Simulation summary

* PdPt2Co3O6 (010) surface [C2/m, monoclinic], t_film = 4.2 Å: DFT-LDA total magnetic moment per atom 0.27 μ_B/atom
* orthorhombic yttrium orthochromite (100) surface, t_film = 11.1 Å: RPBE (remark: not the ground state) total magnetic moment per atom 0.60 μ_B/atom
* CoCu2 (11-20) surface [P-3m1, trigonal], t_film = 5.0 Å: GGA-PBEsol total magnetic moment per atom 0.57 μ_B/atom
* CaMn2Ge2 (100) surface [I4/mmm, tetragonal], t_film = 3.9 Å: GGA-PBE total magnetic moment per atom 1.29 μ_B/atom